Task: estimate the PET-OMAD-S (machine-learned potential) result for ordered Mg0.75Zn0.25Se (P-43m, no. 215).
Answer: shear modulus (Hill average) 15.58 GPa, Young's modulus (Hill average) 42.29 GPa, highest zone-centre vibration of the computed cell 297.4 cm⁻¹, energy of mixing from ZnSe and MgSe in the F-43m structure 10.87 meV/atom, Poisson's ratio (Hill average) 0.357 and longitudinal speed of sound in a polycrystal 4.329 km/s

Q: What does HSE06@PBE give for a neutral O vacancy in MgSn3O4 (I4mm) (32-atom cell)?
A: The calculated widest gap near the Fermi level is 0.872 eV and the calculated gap between filled and empty levels is 0.872 eV.